Cu$_2$SnTe$_3$ (space group Imm2), under an applied pressure of 1.5 GPa by DFT (r2SCAN) -> lowest optical phonon frequency at Γ (imaginary shown as negative) 45.83 1/cm
MnAlGe (manganese aluminum germanide) (space group I4mm), at the lattice parameters of MnAlSi by BEEF-vdW -> lowest optical phonon frequency at Γ (imaginary shown as negative) 257.3 1/cm